TiSiC₂ (P6₃mc), -1.6% equibiaxial strain in (11-20); PBE (remark: doubtful); mean electronic relative permittivity: 12.70; long-wavelength refractive index (mean over directions): 3.563
β-cesium chloride; PBEsol; mean electronic relative permittivity: 2.504; long-wavelength refractive index (mean over directions): 1.583; birefringence (extraordinary less ordinary index): 0.000; vs observed: refractive index = 1.531 (rock-salt, at 656 nm, high-temperature phase); CsCl (Pm-3m): electronic permittivity = 2.6 (table mostly at 300 K)